Calculated properties

PBEsol gives a neutral Ir-on-Ag antisite (site 2 of 3) in Sc6IrAg5 (C2/m) (36-atom cell, from the pure elements) a formation energy of -1.44 eV.

r2SCAN gives a neutral zinc antisite on the scandium site (ZnSc) in RhZnScO4 (Imma) (28-atom cell, chemical potentials of the pure elements) a formation energy of 6.25 eV.

PBEsol predicts that a neutral palladium vacancy (VPd) in InAu4Pd (C2/m) (36-atom cell, chemical potentials of the pure elements) has a formation energy of 0.94 eV.

HSE06 predicts that a neutral Cu vacancy (4-fold site) in Sr2AgCu3Sb4 (P-4m2) (30-atom cell, from the pure elements) (remark: doubtful: it includes the strain energy of another functional's geometry) has a formation energy of 0.71 eV.

r2SCAN+SOC predicts that a neutral tin vacancy (VSn) in SnZnAu2Sr (I-4m2) (25-atom cell, chemical potentials of the pure elements) (remark: doubtful: it includes the strain energy of another functional's geometry) has a formation energy of 1.38 eV.

PBEsol predicts that a neutral germanium vacancy (VGe) (next to 2 Ge and 2 Si) in SiGe (R3) (32-atom supercell, Ge-rich conditions) has a formation energy of 1.29 eV.

AM05 predicts that a neutral gallium antisite on the indium site (GaIn) (site 2 of 2) in Al2Ga3In3P8 (P-4) (32-atom cell, chemical potentials of the pure elements) (remark: doubtful: it includes the strain energy of another functional's geometry) has a formation energy of -0.37 eV.

HSE06 predicts that a neutral aluminum antisite on the rhodium site (AlRh) in AlCuRh2 (P4/mmm) (32-atom cell, chemical potentials of the pure elements) (remark: doubtful: it includes the strain energy of another functional's geometry) has a formation energy of -0.63 eV.

GAM gives a neutral hydrogen vacancy (VH) (2-fold site) in AlK2H5 (P4/mmm) (32-atom cell, chemical potentials of the pure elements) (remark: doubtful: it includes the strain energy of another functional's geometry) a formation energy of 1.12 eV.

HSE06 gives a neutral phosphorus vacancy (VP) (next to 4 Ga) in Ga5In3P2Sb6 (Pmm2) (32-atom cell, chemical potentials of the pure elements) (remark: doubtful: it includes the strain energy of another functional's geometry) a formation energy of 2.38 eV.

r2SCAN gives a neutral hafnium vacancy (VHf) (next to 12 Al and 4 Hf) in Al8WHf3 (Cm) (36-atom cell, chemical potentials of the pure elements) a formation energy of 3.23 eV.

HSE06 predicts that a neutral palladium antisite on the ruthenium site (PdRu) in PdPt4Ru (P4/mmm) (54-atom cell, chemical potentials of the pure elements) (remark: doubtful: it includes the strain energy of another functional's geometry) has a formation energy of 0.10 eV.

MACE-MPA-0 (machine-learned potential) gives a neutral Ag vacancy (6-fold site) in SrAg5 (F-43m) (24-atom cell, Ag-rich) a formation energy of 0.63 eV.

AM05 predicts that neutral argon in an interstitial position (Ar_{i}) in thallium aluminum molybdate (P-3m1) (36-atom cell, chemical potentials of the pure elements) (remark: doubtful: it includes the strain energy of another functional's geometry) has a formation energy of 1.26 eV.

MS-PBEl gives a neutral magnesium vacancy (VMg) (site 2 of 4) in PdMg3 (P6_3cm) (24-atom supercell, Pd-rich conditions) (remark: doubtful: it includes the strain energy of another functional's geometry) a formation energy of 0.33 eV.

MACE-MPA-0+D3(BJ) (machine-learned potential) predicts that a neutral Te vacancy in BaIn2Te4 (P4/nbm) (28-atom cell, from the pure elements) has a formation energy of 1.86 eV.

HSE06+D3(BJ) predicts that neutral hydrogen in an interstitial position (H_{i}) in Y2GeCl2 (R-3m) (35-atom cell, chemical potentials of the pure elements) (remark: doubtful: it includes the strain energy of another functional's geometry) has a formation energy of 0.35 eV.

HSE06 predicts that the neutral silicon self-interstitial (Si_{i}) in Ti10Si7 (P-31m) (34-atom supercell, Si-rich conditions) (remark: doubtful: it includes the strain energy of another functional's geometry) has a formation energy of -0.46 eV.

HSE06 gives neutral boron in an interstitial position (B_{i}) in CoZr6As2 (P31m) (27-atom cell, chemical potentials of the pure elements) (remark: doubtful: it includes the strain energy of another functional's geometry) a formation energy of -0.22 eV.

PET-MAD-S 1.6 (machine-learned potential) gives a neutral aluminum antisite on the rhodium site (AlRh) in Al2InNiRh2Hf3 (Cm) (27-atom cell, chemical potentials of the pure elements) a formation energy of 1.52 eV.

LDA predicts that a neutral oxygen vacancy (VO) (next to 1 Sb and 2 Y) in BiY2SbO8 (Cmmm) (24-atom cell, chemical potentials of the pure elements) (remark: doubtful: the cell isn't fully relaxed) has a formation energy of 2.57 eV.

PBEsol predicts that a neutral palladium antisite on the nickel site (PdNi) in Ni2Pd13 (P-1) (30-atom supercell, Ni-rich conditions) has a formation energy of -0.14 eV.

LDA gives a neutral yttrium vacancy (VY) (next to 3 As, 2 Bi and 1 Se) in BiY4As2Se (P2/m) (32-atom cell, chemical potentials of the pure elements) (remark: doubtful: it includes the strain energy of another functional's geometry) a formation energy of 3.98 eV.

r2SCAN predicts that a neutral barium vacancy (VBa) (site 3 of 3) in Ba4SeTe3 (Pmmm) (32-atom cell, chemical potentials of the pure elements) has a formation energy of 6.87 eV.

PET-OMat-S (machine-learned potential) predicts that a neutral indium antisite on the nickel site (InNi) in In2AuNi3 (P-6m2) (36-atom cell, chemical potentials of the pure elements) has a formation energy of 0.80 eV.

PBEsol gives a neutral thallium antisite on the chlorine site (TlCl) (site 1 of 2) in Tl2CuAgCl6 (I4/mmm) (30-atom cell, chemical potentials of the pure elements) (remark: doubtful: the cell's symmetry or starting geometry may have kept it from a lower structure) a formation energy of 0.32 eV.

HSE06 gives neutral oxygen in an interstitial position (O_{i}) in PbSr2Ge2 (Cmmm) (30-atom cell, chemical potentials of the pure elements) (remark: doubtful: it includes the strain energy of another functional's geometry) a formation energy of -2.61 eV.

HSE06 gives a neutral rhodium vacancy (VRh) in PtRhLa2P2 (P3m1) (54-atom cell, chemical potentials of the pure elements) (remark: doubtful: it includes the strain energy of another functional's geometry) a formation energy of 1.30 eV.

r2SCAN+D3(BJ) predicts that neutral nitrogen in an interstitial position (N_{i}) in ZnRu2La5 (Fmmm) (32-atom cell, chemical potentials of the pure elements) has a formation energy of -1.72 eV.

HSE06 predicts that a neutral Sc-on-Pd antisite (13-fold site) in ScPd6Sn2 (P-62m) (27-atom cell, from the pure elements) (remark: doubtful: it includes the strain energy of another functional's geometry) has a formation energy of -0.08 eV.

HSE06 predicts that a neutral Sr vacancy in Sr2CaPt7Si2 (C2/m) (36-atom cell, from the pure elements) (remark: doubtful: it includes the strain energy of another functional's geometry) has a formation energy of 2.52 eV.

PET-OMat-S (machine-learned potential) predicts that a neutral gallium antisite on the antimony site (GaSb) (site 3 of 4) in AlGa4InSb6 (Cm) (36-atom cell, chemical potentials of the pure elements) has a formation energy of 1.11 eV.